Computed values

When LiBaSeF (P4/nmm) is calculated with an optimally tuned hybrid (PBE-based, with a spin-orbit correction), the offset of the lowest direct gap above the band gap, calculated with the optimally tuned hybrid is 0.00 eV.
We ran an optimally tuned hybrid (PBE-based, with a spin-orbit correction) on KCuO (I4/mmm, No. 139) and found that its offset of the lowest direct gap above the band gap, calculated with the optimally tuned hybrid is 0.00 eV.
When RbSc(SO<sub>4</sub>)<sub>2</sub> (C2/m, No. 12) is calculated with an optimally tuned hybrid (PBE-based, with a spin-orbit correction), the offset of the lowest direct gap above the band gap, calculated with the optimally tuned hybrid is 0.03 eV.
When Mg2PoTe (I-42d) is calculated with an optimally tuned hybrid (PBE-based, with a spin-orbit correction), the offset of the lowest direct gap above the band gap, calculated with the optimally tuned hybrid is 0.00 eV.